ReO3-type tungsten trioxide, -1% uniaxial strain along [110] / PBE / E_strained − E_unstrained: 1.019 meV/atom / uniaxial stress (tension positive): -2.353 GPa
MoWO₄ (space group #187) / HSE06 / computed Eg (direct): 2.086 eV
Mn₃CuK₂F₁₂ (space group #166) / r2SCAN / magnetic moment: 0.73 μB per atom
pre-perovskite lead titanate (space group #87) / PBE / computed band gap: 2.38 eV
GeSb₂S₄ (space group #166) / optB86b-vdW / D(E) averaged from about 0.2 eV below to about 0.2 eV above EF: 0.380 states/eV per atom
In₂SeS (space group #38) / rev-vdW-DF2 / computed band gap: 0.38 eV
ZnCdGe₂O₆ (space group #146) / r2SCAN (remark: doubtful) / direction-averaged hole mass mh (harmonic mean): 2.563 m0
InScYN₃ (space group #156) / MACE-MPA-0 (machine-learned potential) / E_f: -1.10 eV atom⁻¹
Ti2VMoSi4 (space group Pmm2) / PET-OMAD-S (machine-learned potential) (remark: doubtful: it relaxed to a cell whose proportions differ from the given one's by over 8%) / lowest zone-center optical phonon frequency (negative if imaginary): 140.3 cm^-1
AsSbSTe2, sheet, +3% biaxial strain in its plane / PBEsol / direction-averaged hole mass mh (harmonic mean): 0.500 m0 / E_strained − E_unstrained: 13.81 meV/atom / average in-plane stress σ2D (+ tensile, − compressive): 2.518 N/m
GeSiS₄ (space group #82) / MACE-MPA-0 (machine-learned potential) / K0: 23 GPa
WZr3Te8 (space group Imm2) / rev-vdW-DF2 / D(E) averaged from about 0.4 eV below to about 0.4 eV above EF: 0.643 states/eV per atom
FeRuSr₂O₆ (space group #123) / PBEsol (remark: doubtful) / magnetic moment: 0.47 μB per atom
Y3TlZnP4 (space group P-43m), -1.6% uniaxial strain along [111] / SevenNet-0 (machine-learned potential) / atomic volume: 30.2 Å3/atom
NbTaN₂ (space group #7) / PBEsol / density ρ: 11.76 g cm⁻³ / mean nearest-neighbour (NN) spacing: 2.203 Å / a-axis length: 4.084 Å / b: 4.084 Å / cell length c: 5.502 Å / lattice parameter β (conventional cell): 111.8 °
SnSi₅C₂Ge₄ (space group #8) / SCAN / D(E) averaged from about 0.4 eV below to about 0.4 eV above EF: 0.046 states/eV per atom